Simulation summary

- wolframite-type gallium tantalate, biaxial ε∥ = +1.2%, (001) plane: DFT (r2SCAN) (remark: without LO-TO splitting) highest Γ-point phonon frequency 825 cm^-1